hydroxyl-terminated wurtzite ZnO(0001) with bridging OH at a surface density of 5.6 nm⁻², surface Zn atom (bonded to 4 O; 1.3 Å below the adsorbate-free surface's top heavy atom) beside the adsorbed product of the step OH* + N2H4 → NHNH2* + H2O, surface coverage 0.92 nm⁻² by r2SCAN+rVV10 (remark: the slab has an unscreened polarization field; the product may have lower forms) -> shortest bond length Zn-O 1.96 Å, longest bond length Zn-O 2.10 Å